Computed values

Crystal	Space group	System	Method	d(Mo–Mo) (most elongated Mo–Mo bond, shear strain γ = 0%) [angstrom]	d(Mo–Mo) (most elongated Mo–Mo bond, shear strain γ = 1.4%) [angstrom]	d(Mo–Mo) (most elongated Mo–Mo bond, shear strain γ = 3.5%) [angstrom]	d(Mo–Mo) (most elongated Mo–Mo bond, shear strain γ = 7%) [angstrom]	d(Mo–Mo) (most elongated Mo–Mo bond, shear strain γ = 10.5%) [angstrom]	d(Mo–Mo) (most elongated Mo–Mo bond, shear strain γ = 14%) [angstrom]
Mo	Im-3m	in shear on (110) along [001], other stresses relaxed	r2SCAN meta-GGA	2.729	2.747	2.777	2.831	2.889	2.952